With SCAN, we obtain for the point defect Hᵢ⁰ in orthorhombic Mo₃ReS₄Se₄ [Pmm2] (24-atom cell, from the pure elements) (remark: doubtful: it includes the strain energy of another functional's geometry) an E_f of 1.44 eV.

With r2SCAN+rVV10, we obtain for tetragonal Sr₂MnReSi₂ [P4̄m2] an atomic volume of 24.6 Å³/atom.

With DFT (r2SCAN), we obtain for trigonal TiCo₂P₂ [P3̄m1] a unit cell dimension a of 3.593 Å and a c-axis length of 5.732 Å.

With DFT-LDA, we obtain for the point defect Pt_Ti in rhombohedral barium metatitanate (1 in 9) (remark: doubtful: it includes the strain energy of another functional's geometry) a substitution energy of 8.05 eV.

With hybrid DFT (HSE06), we obtain for the monoclinic Mg₃MoN₄ (001) surface [C2/m] (12.1 Å film) a theoretical electronic band gap of 3.12 eV.

With DFT (PBEsol), we obtain for the orthorhombic Cd₄ZnS₄Se (010) surface [Imm2] (6.1 Å film) an ionization potential of 5.65 eV.

Calculations on the orthorhombic TiNb₅Mo₆ (001) surface [Immm] (20.3 Å film) with DFT (PBEsol) yield a density of electronic states g(E) within roughly 0.2 eV on either side of the Fermi level of 0.840 states/eV per atom.

With optB88-vdW, we obtain for the (001) surface of Ba9Ga4 [I4/m] (8.4 Å film) a density of electronic states g(E) within roughly 0.2 eV on either side of the Fermi level of 1.029 states/eV per atom.

With SOGGA11, we obtain for monoclinic Ba₄N₂FBr [C2/m] a theoretical electronic band gap of 1.67 eV.

With DFT (r2SCAN), we obtain for the rhombohedral Ag₅Al₃ (112̄0) surface [R3m] (4.4 Å film) (remark: doubtful: the cells may differ in a second way, such as a distortion that only some of them made, so their differences needn't come from the stated change) a vacuum work function of 4.37 eV.

With DFT (r2SCAN), we obtain for orthorhombic SrScAgSeTe₂ [Cmcm] a ΔHf of -1.39 eV/atom.

Calculations on Ti substituting for Bi in Bi2MoO6 [P42/mnm] (1 in 8) with hybrid DFT (HSE06) yield a theoretical electronic gap between occupied and empty levels of 1.035 eV, a total magnetic moment per cell of 1 μB and a largest local magnetic moment (spin contribution) of 0.552 μB.

With DFT-LDA, we obtain for a (110)-oriented film of IrCoAl₂ (about 10 Å thick, with Ge for the outermost Al) a density of electronic states g(E) within roughly 0.2 eV on either side of the Fermi level of 0.422 states/eV per atom.

With vdW-DF2, we obtain for the point defect Ta_Nb in orthorhombic NbW₆Mo [Cmmm] (1 in 4) (remark: doubtful: it includes the strain energy of another functional's geometry) a substitution energy of -0.06 eV.

With DFT (r2SCAN), we obtain for the point defect V_Pb⁰ in orthorhombic PbSn₃Se₄ [Cmmm] (32-atom cell) a mean radial displacement of the defect's first coordination shell (positive outward) of 0.022 Å and a largest host-atom relaxation distance of 0.141 Å.

With DFT (r2SCAN), we obtain for TaW2 [P63/mmc] a ΔHf of 0.09 eV/atom.